Calculated properties

1. AgLaSb2 (P4/nmm), (103) facet: r2SCAN+rVV10 electron work function 4.0 eV
2. MgYO (Cmce), (401) facet: r²SCAN electron work function 3.0 eV
3. Ti4C2O (C2/m), (100) surface: r²SCAN electron work function 4.5 eV
4. MgRh2Ge2 (P-3m1), (10-11) surface: r²SCAN electron work function 4.2 eV
5. InTaRh2 (I4/mmm), (110) facet: r²SCAN electron work function 4.3 eV
6. Mo2Zr3Si3C (P63/mcm), (11-20) facet: r²SCAN electron work function 4.3 eV
7. Ga5Cd5Zr16N8 (R3m), (0001) facet: r²SCAN electron work function 4.3 eV
8. Th (Fm-3m), (331) facet: r²SCAN electron work function 3.1 eV; vs measured: Th (Fm-3m): work function 3.42 eV (thermionic)